{"compound": "wurtzite GaN", "system": "complex of a Ga vacancy defect and a B substitutional on Ga (Vac(Ga)–B(Ga)), charge -1, spin 1, about C1 symmetry, nucleus: Ga with 4 N at 1.92 to 1.99 Å, 3.62 Å from the atom with the most spin", "method": "HSE", "remark": "the isotropic part lacks core polarization", "smallest-magnitude principal value of the ⁶⁹Ga hyperfine tensor [MHz]": -52.9, "⁶⁹Ga principal hyperfine coupling constant (second largest in magnitude) [MHz]": -54.4, "gallium-69 hyperfine parameter along the principal axis of strongest coupling [MHz]": -54.8}
{"compound": "O_i in a-In-Zn-O (In:Zn = 1:5)", "system": "at a site where it rests at charge 0 as a peroxide ion, with O bonded to In at 2.16 Å, In at 2.21 Å, and O bonded to Zn at 1.97 Å, Zn at 2.00 Å", "method": "HSE06 (relaxed in HSE06)", "remark": "a learned potential made the glass; not checked against measurements, and a related check on crystals missed; the RPA puts such levels lower in energy; one site in one model", "E_CBM - E(2-/0) [eV]": 0.80}
{"compound": "tetragonal BaNi2P4", "system": "relaxed using the r2SCAN functional", "method": "GGA-PBEsol", "(ρ₀λ)_a, constant mean free path [×10⁻¹⁶ Ω m²]": 17.7, "resistivity–mean free path product for transport along c, constant-λ approximation [×10⁻¹⁶ Ω m²]": 20.0, "ratio λ/⟨σ⟩ of mean free path to direction-averaged conductivity (constant λ) [×10⁻¹⁶ Ω m²]": 18.4}
{"compound": "monoclinic Ga2O3", "system": "complex of a Ga vacancy defect and a F substitutional on O (Vac(Ga)–F(O)), charge 0, spin 1, on the Ga site with 4 O at a mean 1.84 Å and the O site with 3 Ga at a mean 1.91 Å, about C1 symmetry, nucleus: F with 2 Ga at 1.95 to 1.97 Å, part of the defect, 6.33 Å from the atom with the most spin", "method": "r2SCAN on HSE06 geometries", "spin-up minus spin-down electron count in the atom's Voronoi cell [electrons]": 0.001}
{"compound": "75% Zr-substituted polar orthorhombic HfO2 (Pca21) with layer-by-layer dopant filling of adjacent cation planes normal to a", "system": "uniform P → −P switching, polar ↔ spacer layer conversion, unstressed Zr24Hf8O64 cell", "method": "DFT-LDA", "remark": "not checked against measurements", "energy offset of the reversed-polarization state from the starting state, without dopant migration [meV per formula unit]": 0.1, "Ps along c (ΔP/2) [μC/cm²]": 56.6}
{"compound": "gaseous (tert-butylimido)tris(diethylamido)niobium (Nb(NtBu)(NEt2)3)", "system": "N atom (bonded to 2 C and Nb; one of 3 alike), isolated molecule", "method": "r2SCAN+rVV10", "r(N-C) [angstrom]": 1.46, "r(N-Nb) [angstrom]": 2.01}
{"compound": "amorphous 1:2:1 indium-gallium-zinc oxide", "system": "O atom (bonded to 2 Ga and 1 Zn; 3.61 Å from the defect) at interstitial H (charge +1; as a hydroxyl; nearest metals Ga at 2.4 Å, Ga at 2.4 Å, Ga at 2.7 Å, Ga at 2.8 Å and Ga at 3.2 Å)", "method": "LAK on r2SCAN geometries", "remark": "such values missed their lab check; a learned potential made the glass; includes a lasting rearrangement of the glass", "¹⁷O quadrupolar coupling constant C_Q [MHz]": 4.65}
{"compound": "4H-SiC", "system": "Ag substitutional on Si (Ag(Si)), h configuration on the Si sublattice, M(q = -2) = 1 μ_B, M(q = -3) = 0 μ_B, with the q = -3 state metastable", "method": "HISS", "remark": "such values missed their lab check", "lattice relaxation energy in charge state -2, starting from the relaxed structure of charge state -3 [eV]": 0.30, "Huang–Rhys factor in charge state -2, starting from the geometry of charge state -3": 4.0, "effective phonon energy at charge -2, -2/-3 configuration coordinate [meV]": 65, "lattice relaxation energy in charge state -3, starting from the relaxed structure of charge state -2 [eV]": 0.31, "Huang–Rhys factor in charge state -3, starting from the geometry of charge state -2": 4.0, "effective phonon energy at charge -3, -2/-3 configuration coordinate [meV]": 68}
{"compound": "the first transition state in the aqueous cleavage of the Y-O bond of YF2(H2O)-OY(OH)2(H2O) (a cluster model of Y2O3) by F⁻", "system": "3 further explicit waters, etchant at 1 mol/L, a path on which the metal first binds the new group; at this point: Y-F forms", "method": "B3LYP-D4/C-PCM", "d(Y–O) for the bond to the leaving group [angstrom]": 2.290, "absolute value of the imaginary frequency [cm⁻¹]": 99, "d(Y–F) of the forming bond [angstrom]": 2.927, "∠(incoming group···central atom–leaving group) [degrees]": 75}
{"compound": "amorphous In-Ga-Zn oxide (In:Ga:Zn = 4:1:1)", "system": "O atom (of a hydroxyl; neighbours Zn at 2.02 Å (which has 4 O), In at 2.25 Å (5 O), In at 2.40 Å (5 O); H at 0.992 Å; 0.99 Å from the defect) at interstitial H (charge +1; as a hydroxyl; nearest metals Zn at 2.5 Å, In at 2.6 Å, Ga at 2.6 Å, In at 2.7 Å and In at 3.0 Å)", "method": "r2SCAN with a full core hole", "remark": "such values missed their lab check; a learned potential made the glass", "O K-edge onset energy relative to that of the same atom in the defect-free cell [eV]": 2.01, "O K-edge XAS spectral centroid relative to that of the same atom in the absence of the defect [eV]": 1.09}
{"compound": "wurtzite GaN with 25% Mg and 8.33% W on the cation sublattice", "system": "fully relaxed, single Ga32Mg12W4N48 SQS, single domain", "method": "r²SCAN", "remark": "not checked against measurements", "stress-form piezoelectric constant (e33) [C m⁻²]": 0.93, "stress-form piezoelectric constant (e31) [C m⁻²]": -0.33, "stress-form piezoelectric constant (e15) [C m⁻²]": -0.23, "e31,f [C m⁻²]": -0.63}
{"compound": "InAl7N8", "space_group": "Cm", "system": "Nb on In's site, an ordered alloy", "method": "HSE", "r_min(Nb–N), charge state q = +2 [angstrom]": 1.92, "niobium displacement from the lattice site in the +2 charge state [angstrom]": 0.04, "r_min(Nb–N), charge state q = +1 [angstrom]": 1.96, "niobium displacement from the lattice site in the +1 charge state [angstrom]": 0.11, "r_min(Nb–N), charge state q = 0 [angstrom]": 2.03, "niobium displacement from the lattice site in the 0 charge state [angstrom]": 0.25}
{"compound": "Ga in place of one Si atom 1.4 Å below the Si-terminated MnP-type RhSi(011) surface", "system": "axes b < a < c", "method": "rev-vdW-DF2", "remark": "this method missed its lab check on pure metals", "substitutional incorporation energy (Ga source: gaseous GaH3 minus 3/2 H2, Si sink: crystalline Si) [eV]": -0.73, "segregation energy relative to the equivalent site 4.2 Å below the surface (negative if this site is favored) [eV]": 0.06}
{"compound": "W self-diffusion along the Σ7 (321)[-111] symmetric tilt grain boundary in bcc W", "method": "RPBE", "remark": "the same calculation in r2SCAN missed its lab check", "activation enthalpy of diffusion in the [-111] direction, including any defect formation enthalpy [eV]": 2.84, "activation enthalpy of diffusion in the [1-45] direction, including any defect formation enthalpy [eV]": 3.67, "change in diffusion activation energy from bulk to boundary (direction of lowest activation energy) [eV]": -2.04}
{"compound": "elementary step BH2F* + * → BH2* + F* on Mo(321)", "method": "rev-vdW-DF2", "remark": "not checked against measurements", "reaction energy E_rxn, non-interacting separate adsorbates [eV]": -1.24}
{"compound": "clean Si(001)-(2×1) surface", "system": "reaction BH3(g) → BH2* + H* (dissociative adsorption) at neighbouring atoms of two dimers in one row (bare Ge and bare Ge), lateral cell area of 2.36 nm²", "method": "RPBE//r2SCAN+rVV10", "remark": "not checked against measurements", "binding energy before reaction (negative if bound) [eV]": -1.31, "reaction energy from separated reactants to product [eV]": -0.52, "reaction energy relative to the separated reactants, product at the best site found [eV]": -1.31}
{"compound": "breaking of the Si-N bond by OH⁻(aq) in SiN_x modeled as the cluster Si(NH2)2F-NHSiH3", "system": "associative pathway, 3 additional explicit waters, etchant concentration 1 mol/L", "method": "B3LYP-D4/C-PCM", "remark": "this method missed its lab check; ωB97M-V's Si-N barriers are far below those from measured etch rates", "Gibbs free energy increase at 25 °C between the two points that define the ωB97M-V barrier [kJ mol⁻¹]": 55.1}
{"compound": "Mo(CO)6* → Mo(CO)5* + CO* on the Si-terminated (10-11) surface of hexagonal MoSi2", "method": "harmonic transition-state theory on optB88-vdW//rev-vdW-DF2", "remark": "the same calculation in rev-vdW-DF2 missed its lab check on barriers", "log10 of the rate constant of the forward reaction in s⁻¹ at 200 °C": 1.6, "log10 of the rate constant of the forward reaction in s⁻¹ at 300 °C": 3.3, "log10 of the rate constant of the forward reaction in s⁻¹ at 400 °C": 4.6, "log10 of the fraction of gas-phase collisions with the surface that lead to reaction at 300 °C": -8.7}
{"compound": "SnO2(110) (rutile, initially clean) + 4.7 HCl(ads) per nm²", "system": "A = 1.29 nm² per surface cell", "method": "HSE06//r2SCAN+rVV10", "remark": "sensitive to the slab's thickness", "change in the vacuum level from the unmodified surface, with potentials aligned deep in the slab [eV]": -0.02}
{"compound": "amorphous indium gallium oxide with an atomic In:Ga ratio of 1:1", "system": "O atom (bonded to 2 In and 2 Ga at 1.89 to 2.51 Å), defect-free, melt-quenched sample 2", "method": "LAK on r2SCAN geometries", "remark": "such values missed their lab check; a learned potential made the glass", "¹⁷O quadrupolar coupling constant C_Q [MHz]": -2.99}
{"compound": "densified form of amorphous SiO2", "system": "reaction Si-O + HF → Si-F + H-O of one molecule with one Si-O bond, one bond selected for low ETS, r = 1.65 Å, CN(attacked Si) = 4 O, CN(leaving O) = 2 Si, θ(Si–O–Si) = 123°", "method": "PBE0-D3(BJ) on r2SCAN+rVV10 geometries", "remark": "the glass is a bond-switching model", "calculated HOMO–LUMO gap at Γ of the initial molecule-free cell [eV]": 8.34, "calculated Γ-point band gap of the supercell in the pre-reaction complex [eV]": 8.33, "calculated band gap Eg at Γ for the transition structure [eV]": 8.14, "calculated HOMO–LUMO gap of the product cell at Γ [eV]": 8.38}
{"compound": "Al bearing 3 N(CH3)2 ligands, adsorbed on the mixed Al–Ni-terminated (110) facet of NiAl", "method": "optB88-vdW//rev-vdW-DF2", "remark": "the same calculation in rev-vdW-DF2 missed its lab check on binding energies", "ΔG_ads (harmonic approximation, 200 °C, 10 Pa) [eV]": -1.16, "ΔG_ads (harmonic approximation, 300 °C, 10 Pa) [eV]": -0.85, "ΔG_ads (harmonic approximation, 400 °C, 10 Pa) [eV]": -0.55}
{"compound": "antiparallel bilayer of Bi2Se3 on InSe in AbbA BaCbA stacking", "system": "stacking notation starts at the bottom, capitals mark anions, common in-plane lattice imposed on the layers", "method": "optB86b-vdW", "remark": "not checked against measurements", "Δφ (electrostatic potential in vacuum, above minus below) [mV]": 20.2, "frequency of the shearing vibration between rigid layers [cm⁻¹]": 10.3, "rigid-layer breathing mode frequency [cm⁻¹]": 22.1}
{"compound": "polar orthorhombic (Pca21) Hf0.5Zr0.5O2 with uncompensated vacancies on 1.56% of the O sites", "system": "(111) film at -2% biaxial strain, one quasi-random Hf16Zr16O63 cell", "method": "r2SCAN+rVV10", "remark": "not checked against measurements", "a lattice parameter [angstrom]": 5.202, "b-axis length [angstrom]": 5.007, "lattice constant c [angstrom]": 5.021}
{"compound": "gas-phase dipolar dissociation e⁻ + TeBr → Te⁺ + Br⁻ + e⁻", "method": "CCSD(T)//ωB97X-D3(BJ)", "remark": "not checked against measurements", "thermodynamic threshold energy at 0 K [eV]": 7.72}
{"compound": "the gas-phase protolysis Rh(C2H4)2Cp + CH3OH → Rh(C2H4)2(CH3O) + CpH", "method": "transition-state theory with Eckart tunneling on ωB97M-V//ωB97X-D3(BJ)", "remark": "this method missed its lab check on rates", "log10 of the per-collision reaction probability at 100 °C in the high-pressure limit": -24.4, "log10 of the per-collision reaction probability at 200 °C in the high-pressure limit": -20.5, "log10 of the per-collision reaction probability at 300 °C in the high-pressure limit": -17.9, "log10 of the per-collision reaction probability at 400 °C in the high-pressure limit": -16.1}
{"compound": "Si(100)-(2×1):H with one H per dimer atom", "system": "reaction SnCl4 → SnCl3* + Cl*, 1.18 nm² supercell, gas pressure 10 Pa", "method": "transition-state theory on r2SCAN+rVV10", "remark": "this method missed its lab check on sticking probabilities; with estimated vibrations", "log10 of the site-normalised net rate (s⁻¹) at 150 °C, parallel reactions not considered": -16.7, "log10 of the site-normalised net rate (s⁻¹) at 250 °C, parallel reactions not considered": -13.5, "log10 of the site-normalised net rate (s⁻¹) at 350 °C, parallel reactions not considered": -11.2, "log10 of the site-normalised net rate (s⁻¹) at 450 °C, parallel reactions not considered": -9.6}
{"compound": "O-precovered Ru(0001) (0.25 ML, hcp sites, 2×2)", "system": "surface O atom (bonded to 2 Ru, and to C of the adsorbate; 0.6 Å above the adsorbate-free surface's top heavy atom) beside intact adsorbed benzaldehyde, coverage = 0.99/nm2", "method": "r2SCAN on r2SCAN+rVV10 geometries", "remark": "a bond of the surface opens", "ground-state partial charge on O from Bader analysis [e]": -1.01, "final-state Bader charge of O, including the core-hole charge [e]": -0.69}
{"compound": "H-free amorphous silicon oxycarbide with 9 at.% C (Si42C10O64 model)", "system": "one Cl2 molecule, lowest-energy interstitial site of one cell, centre 3.19 Å from the nearest pristine host atom, shortest contact with the host Cl···O 3.22 Å", "method": "PBE0-D3(BJ) on r2SCAN+rVV10 geometries", "remark": "not checked against measurements; the glass is a bond-switching model; for the intact gas, which may also react with the glass", "insertion energy (from the gas phase, negative when bound) [eV]": -0.58}
{"compound": "molecular O2 at an interstitial site in a-InGaZnO4 with a reduced density of 4.75 g/cm³", "system": "at the edge of a void, where it stays an S = 1 O2 molecule at net charge 0, neither O attached to a metal atom", "method": "r²SCAN", "remark": "a learned potential made the glass; not checked against measurements, and a related check on crystals missed; one site in one model; in a larger cell the conduction band may take its electrons", "E_CBM - E(-/0) [eV]": 0.21}
{"compound": "sphalerite (ZnS)", "system": "diffusion of the O(S)-Vac(S) complex, path: the lowest for long-range travel, charge +2", "method": "GGA-PBEsol", "remark": "not checked against measurements", "activation barrier for hopping [eV]": 1.79, "pressure derivative of the migration barrier, dE_m/dP [Å3]": 11.6, "rate of change of the diffusion barrier with equibiaxial tensile strain in the (001) plane, lowest value over orientations [meV/%]": -83, "strain derivative of the migration barrier for biaxial strain in the (001) plane (tensile positive), maximum over orientations [meV/%]": 5, "lower limit over orientations of the slope of hopping barrier versus tensile strain, uniaxial loading along [110] [meV/%]": -60, "highest change in migration barrier per unit tensile strain over all orientations, uniaxial stress along [110] [meV/%]": 7}
{"compound": "gas-phase reaction NiCl2(CO) → NiCl2 + CO", "method": "a collision-limit estimate on CCSD(T)//PBE0-D3(BJ)", "remark": "not checked against measurements; a ground state's spin is unsure; the program warned about an electronic state", "common logarithm of an upper bound on the high-pressure-limit rate constant in s⁻¹ at 200 °C": 8.7, "common logarithm of an upper bound on the high-pressure-limit rate constant in s⁻¹ at 300 °C": 9.9, "common logarithm of an upper bound on the high-pressure-limit rate constant in s⁻¹ at 400 °C": 10.8}